Computed values

Task: estimate the r²SCAN result for Nb4NiB (P4/mcc).
Answer: maximum ρλ over the transport axes 27.6 ×10⁻¹⁶ Ω m²

Q: What does r²SCAN give for Ni3Ir (Cmmm)?
A: The density of states at the Fermi level with spin-orbit coupling is 1.02 per eV per atom and the spin-orbit-corrected cohesive energy E_coh is 5.02 eV per atom.

Q: What does HSE06 give for KNa2AgCl4 (Cmcm)?
A: The calculated VBM–CBM gap is 4.67 eV.

Task: estimate the r²SCAN result for CaPt3Si2 (C2/m).
Answer: first-neighbor distance r(Pt–Si) 2.35 angstrom, first-neighbor distance r(Ca–Si) 3.02 angstrom and first-neighbor distance r(Ca–Pt) 3.07 angstrom

Task: estimate the r²SCAN result for Fe3Ni6Ga (P21/m).
Answer: mean net atomic charge of Fe from Bader analysis 0.37 e, mean net atomic charge of Ni from Bader analysis -0.24 e and mean net atomic charge of Ga from Bader analysis 0.34 e

Q: What does r²SCAN give for La3Ir2Si4 (C2/m)?
A: The unscreened Drude ħω_p is 3.23 eV, the lowest principal unscreened plasma frequency is 2.18 eV, the energy of the lowest plasmon mode is 14.51 eV, the absorptance averaged over the solar spectrum in the opaque limit is 49 %, the VLT (10 nm film) is 33 % and the width of the photon-energy range with hyperbolic dispersion is 0.00 eV.

Task: estimate the r²SCAN result for Mg4PdGa2 (Cmmm).
Answer: shear modulus 43.2 GPa, Young modulus 106 GPa, Poisson's ratio 0.22, density ρ 4.33 g/cm³, bulk modulus B 64.0 GPa and A^U 0.31

Task: estimate the r²SCAN result for NiSn2 (Fm-3m).
Answer: unscreened Drude ħω_p 6.25 eV, energy of the lowest plasmon mode 14.69 eV, −Re(ε)/Im(ε) at a wavelength of 633 nm 0.22, absorptance averaged over the solar spectrum in the opaque limit 37 %, VLT (10 nm film) 15 % and absorptive part ε2 of the interband dielectric function averaged from 800 to 2500 nm 16

Task: estimate the r²SCAN result for La5Ru2Ge (I4/mcm).
Answer: absorptive part ε2 of the interband dielectric function averaged from 800 to 2500 nm 39

Task: estimate the r²SCAN result for Gd6TcO12 (R-3).
Answer: μ_0M_s 0.044 T

Task: estimate the r²SCAN result for Sr2PdZn3Ge4 (P-4m2).
Answer: mean net atomic charge of Sr from Bader analysis 1.39 e, mean net atomic charge of Pd from Bader analysis -0.65 e, mean net atomic charge of Zn from Bader analysis 0.03 e and mean net atomic charge of Ge from Bader analysis -0.55 e

Q: What does r²SCAN give for TiCuGa (Imma)?
A: The Ti local moment is 0.99 Bohr magnetons and the Cu local moment is 0.05 Bohr magnetons.